Simulation summary

Formula	System	Method	Remark	Electronic energy of the doublet relative to the quartet [eV]
gaseous RuHF3⁻	quartet, anion of: trifluorohydridoruthenium	ωB97M-V//ωB97X-D3(BJ)	-	0.31
gaseous ReO(OMe)⁺	quartet, cation of: methoxooxorhenium	B2GP-PLYP-D3(BJ)//ωB97X-D3(BJ)	the doublet is spin-contaminated, so the true gap may differ much	0.49
gaseous RhBr3⁻	quartet, anion of: rhodium tribromide	ωB97M-V//ωB97X-D3(BJ)	a ground state's spin is unsure	0.08
gaseous Nb(OH)2	name: dihydroxoniobium	B2GP-PLYP-D3(BJ)//ωB97X-D3(BJ)	the doublet is spin-contaminated, so the true gap may differ much	0.53